Simulation summary

[r²SCAN+rVV10] Mo(110) with one threefold-site O atom per two top-layer Mo atoms (2×1 periodicity), surface Mo atom (bonded to 2 O and 10 Mo, and to O of the adsorbate; 1.1 Å below the adsorbate-free surface's top heavy atom) beside intact adsorbed RuCpEt(CO)2, 0.89 nm⁻² coverage: shortest bond length Mo-O = 2.04 Å, longest bond length Mo-O = 2.10 Å, shortest bond length Mo-Mo = 2.61 Å, longest bond length Mo-Mo = 3.19 Å, bond length Mo-O (to the adsorbate) = 2.33 Å
[r²SCAN+rVV10] GaN(10-10) with 1 ML of NH2 on Ga and 1 ML of H on N (1 ML = one per top-layer atom of that element), Mo atom (in ClMoO2; bonded to 2 O and Cl, and to 2 N of the surface) of the adsorbed product of the step N-H* + MoO2Cl2 → N-MoO2Cl* + HCl, 1.01 nm⁻² coverage (remark: the product may have lower forms): shortest bond length Mo-O = 1.69 Å, longest bond length Mo-O = 1.73 Å, bond length Mo-Cl = 2.39 Å, shortest bond length Mo-N (to the surface) = 1.93 Å, longest bond length Mo-N (to the surface) = 2.30 Å, height above the adsorbate-free surface's top heavy atom = 1.2 Å